Simulation summary

Formula	Case	Functional	Remark	Result
SiH3F adsorbed on Si-terminated HfSi(210) (axes b < c < a)	-	rev-vdW-DF2	-	ΔE_ZPE upon adsorption 0.03 eV; net QTAIM charge on the adsorbate -0.65 e; Δφ on adsorption at 1.07 nm² per adsorbate 0.42 eV; highest harmonic vibrational frequency of the adsorbate 2148 1/cm
CpH/Rh(100)	-	rev-vdW-DF2	-	ΔE_ZPE upon adsorption -0.02 eV; net QTAIM charge on the adsorbate -0.12 e; Δφ on adsorption at 1.16 nm² per adsorbate -0.83 eV; highest harmonic vibrational frequency of the adsorbate 3090 1/cm
SiH3N(CH3)2 on (010)-oriented ScSi with a mixed Sc/Si terminating layer (crystal axes chosen so that c < a < b)	-	rev-vdW-DF2	some starts fell apart, so it may be short-lived	ΔE_ZPE upon adsorption 0 eV; net QTAIM charge on the adsorbate -0.90 e; Δφ on adsorption at 1.16 nm² per adsorbate -0.03 eV; highest harmonic vibrational frequency of the adsorbate 3035 1/cm
adsorbed Al(C2H5)Cl2 on Al-terminated NiAl(100)	-	rev-vdW-DF2	-	ΔE_ZPE upon adsorption 0.01 eV; net QTAIM charge on the adsorbate -1.29 e; Δφ on adsorption at 1.0 nm² per adsorbate 0.03 eV; highest harmonic vibrational frequency of the adsorbate 2984 1/cm
MoOI3 adsorbed on Mo/Si-terminated tetragonal MoSi2(110)	-	rev-vdW-DF2	-	ΔE_ZPE upon adsorption 0.02 eV; net QTAIM charge on the adsorbate -1.02 e; Δφ on adsorption at 1.25 nm² per adsorbate 0.21 eV; highest harmonic vibrational frequency of the adsorbate 669 1/cm
Al(EtCp)(CH3)2 adsorbed on Al/Ru-terminated RuAl(110)	-	rev-vdW-DF2	an adsorbate's ring lies on the surface, and has nearly left its metal	ΔE_ZPE upon adsorption -0.09 eV; Δφ on adsorption at 1.77 nm² per adsorbate -0.63 eV; highest harmonic vibrational frequency of the adsorbate 3072 1/cm
MoOBr adsorbed on Si-terminated Mo5Si3(110)	-	rev-vdW-DF2	-	ΔE_ZPE upon adsorption 0.03 eV; net QTAIM charge on the adsorbate -1.06 e; Δφ on adsorption at 1.01 nm² per adsorbate -0.25 eV; highest harmonic vibrational frequency of the adsorbate 461 1/cm
Al(Me-amd)I2 adsorbed on Al/Cu-terminated θ-CuAl2(101)	Me-amd: N,N'-dimethylacetamidinate	rev-vdW-DF2	-	ΔE_ZPE upon adsorption 0.03 eV; net QTAIM charge on the adsorbate -0.34 e; Δφ on adsorption at 1.41 nm² per adsorbate -0.35 eV; highest harmonic vibrational frequency of the adsorbate 3083 1/cm
CO adsorbed on Ir(100)	-	rev-vdW-DF2	-	ΔE_ZPE upon adsorption 0.08 eV; net QTAIM charge on the adsorbate -0.13 e; Δφ on adsorption at 1.19 nm² per adsorbate 0.08 eV; highest harmonic vibrational frequency of the adsorbate 2000 1/cm
NiCl2 adsorbed on Ni/Si-terminated NiSi(010) (axes b < a < c)	-	rev-vdW-DF2	some starts fell apart, so it may be short-lived	ΔE_ZPE upon adsorption 0.03 eV; net QTAIM charge on the adsorbate -1.20 e; Δφ on adsorption at 1.16 nm² per adsorbate 0.16 eV; highest harmonic vibrational frequency of the adsorbate 270 1/cm
AlH3(N(CH3)3) adsorbed on Al/Cu-terminated η2-CuAl(001) (axes b < c < a)	-	rev-vdW-DF2	-	ΔE_ZPE upon adsorption 0.08 eV; net QTAIM charge on the adsorbate -0.53 e; Δφ on adsorption at 1.23 nm² per adsorbate -1.33 eV; highest harmonic vibrational frequency of the adsorbate 3047 1/cm